DFT results

Heusler Ni2ZrIn in Fm-3m, r2SCAN structure by DFT (r2SCAN) → mean Fermi velocity vF 3.82 ×10⁵ m/s
the aqueous cleavage of the Si-O bond of Si(OH)3-OSiH3 (a cluster model of SiO2) by H3PO4 with H3O⁺, 3 further explicit waters, etchant at 1 mol/L, its parts already together, associative path by ωB97M-V/C-PCM//B3LYP-D4 (remark: this method missed its lab check) → free energy of the pre-reaction complex with respect to the isolated reactants at 25 °C 11.7 kJ/mol, first transition-state Gibbs energy referenced to infinitely separated reactants (silicon–oxygen bond formation and 2 hydrogen transfers, 25 °C) 55.4 kJ/mol, relative free energy ΔG of the adduct IM1 at 25 °C (separated reactants taken as zero) 47.2 kJ/mol, ΔG of TS2 vs. separated reactants (H transfer, 25 °C) 79.3 kJ/mol, relative free energy at 25 °C of the adduct formed as the second intermediate, with the sum of the isolated reactants set to zero 60.1 kJ/mol, ΔG‡ for Si-O cleavage with H transfer via TS3 measured from the separated reactants at 25 °C 62.0 kJ/mol
non-crystalline HfO2 with 6.7 F atoms per square nanometre, ligand transfer F* + AlH(CH3)2 → H* + AlF(CH3)2, which hands H to a top Hf atom (originally bonded to 5 F and 1 O), in-plane supercell area: 1.19 nm2 by transition-state theory on ωB97M-V//r²SCAN+rVV10 (remark: r2SCAN+rVV10 missed its lab check on barriers; a higher saddle may lie on the way; a lower path may exist; one patch of a glass that a learned potential made; the barrier may be largely the molecule's release from another site; the products lie above the transition state; the surface is metastable, as it has a lower form) → log10 of the rate constant (s⁻¹) from the adsorbed state at 150 °C -1.1, log10 of the rate constant (s⁻¹) from the adsorbed state at 250 °C 1.4, log10 of the rate constant (s⁻¹) from the adsorbed state at 350 °C 3.1
clean NiSi(010) surface (indexed in Pnma with b as the shortest axis), Cl atom (bonded to Si of the surface; one of 2 alike) of reacted SOCl2 (split into OS (on Ni and Si) and 2 × Cl (on Si)), coverage = 0.89/nm2 by r²SCAN ΔSCF on r²SCAN+rVV10 geometries (remark: its lab check passed, but had no case like this; the thin slab distorts; the surface is metastable, as it has a lower form; other products may be lower) → Cl 2p3/2 binding energy (referenced to the Fermi level, calibrated to one measured line) 198.43 eV